First-principles data

Formula	Case	Theory	Remark	Result
Pbcn HfO<sub>2</sub> (101) slab in vacuum (8 cation layers)	indexed in a 4.9 × 5.7 × 5.2 Å basis, double-sided H<sub>2</sub>O adsorption, 2 per side per 41 Å² cell	LDA on r²SCAN+rVV10 geometries	the same calculation in r2SCAN+rVV10 missed its lab check	specific surface energy (mean of both faces, relative to the crystal and free H2O at 0 K) 0.22 J/m2
polar orthorhombic (Pca21) HfO<sub>2</sub> with La on 6.25% of the cation sites and Ta on 6.25% of the cation sites	(001) layer under equibiaxial strain of -2%, one Hf<sub>28</sub>La<sub>2</sub>Ta<sub>2</sub>O<sub>64</sub> special quasi-random cell, domain-wall-free polarization reversal through the tetragonal phase	r²SCAN+rVV10	this method missed its lab check; real films switch at far lower fields	E<sub>c</sub> (intrinsic, max. path slope, forward) 16.0 MV/cm; backward intrinsic coercive field (maximum-slope estimate from the switching path) 15.9 MV/cm